Simulation summary

Within HSE06, a neutral Ti vacancy defect in Ti6Al2O in No. 225 (cell size N_atoms = 36) is found to have a calculated electronic gap between occupied and empty levels of 0.000 eV. A neutral Sr vacancy defect (next to 4 H and 5 O) in Sr2AlO3H in No. 107 (cell size N_atoms = 35) was studied in SCAN0, where its calculated electronic gap between occupied and empty levels equals 0.000 eV, its M_tot per cell equals 1.996 Bohr magnetons and its maximum atom-resolved spin moment equals 0.298 Bohr magnetons. Within HSE06, a Sb substitutional on Mg in MgVO3 in No. 63 (25% Sb doping) is found to have a calculated electronic gap between occupied and empty levels of 2.901 eV, a M_tot per cell of 5 Bohr magnetons and a maximum atom-resolved spin moment of 1.509 Bohr magnetons. A Mg substitutional on In in In2Ga3As4Sb in No. 22 (1 in every 6 substituted) was studied in BEEF-vdW, where its calculated electronic gap between occupied and empty levels equals 0.000 eV. W substituting for La in rhombohedral LaAlO3 in R-3c (1 in 8) was studied in HSE12s, where its calculated electronic gap between occupied and empty levels equals 3.504 eV, its M_tot per cell equals 3 Bohr magnetons and its maximum atom-resolved spin moment equals 1.744 Bohr magnetons. Within HSE06, a Bi substitutional on Ta (site 3 of 3) in Ta3Nb4N7 in No. 156 (16.7% Bi doping) is found to have a calculated electronic gap between occupied and empty levels of 0.000 eV, a M_tot per cell of 0.006 Bohr magnetons and a maximum atom-resolved spin moment of 0.008 Bohr magnetons. Ga substituting for Nb in Nb2O5 in P-1 (1 in 8) was studied in HSE06, where its calculated electronic gap between occupied and empty levels equals 0.351 eV, its M_tot per cell equals 2 Bohr magnetons and its maximum atom-resolved spin moment equals 0.944 Bohr magnetons. Cu4Ga3AlSe8 in No. 1 was studied in LDA, where its calculated electronic gap between occupied and empty levels equals 0.189 eV.